First-principles data

HSEsol gives the (11-20) surface of Al4AsSb3 (P3m1) (4.3 Å film) a calculated smallest direct gap of 2.309 eV.
hybrid DFT (HSE06) predicts that a (100) slab of AgZn2AlSe4 (I-42m) (11.5 Å film) has a calculated smallest direct gap of 2.098 eV.
hybrid DFT (HSE06) gives a (001) slab of ZnO2 (Pa-3) (9.8 Å film) a calculated smallest direct gap of 4.052 eV.
hybrid DFT (HSE06) predicts that a (010) slab of Sr3Cu2O5 (Immm) (3.9 Å film) has a calculated smallest direct gap of 0.629 eV.